Crystal & Case & Method & Remark & Saddle-point energy (isolated molecule + pristine glass taken as zero) [eV] & Activation energy E$_{a}$ from the lowest-energy pre-reaction state at the bond [eV] \\
\hline
amorphous SiO2 of ordinary density, built by bond switching & reaction Si-O + NH3 → Si-NH2 + H-O of one molecule with one Si-O bond, at one 1.61 Å bond picked as typical, with the attacked Si bonded to 4 O, and the leaving O to 2 Si at an angle of 132° to the bond & r2SCAN on r2SCAN+rVV10 geometries & barely checked against measurements; the glass is a bond-switching model; probably about 0.2 eV too low, to judge by coupled cluster on molecules; the attacked bond doesn't fully break & 2.02 & 2.05 \\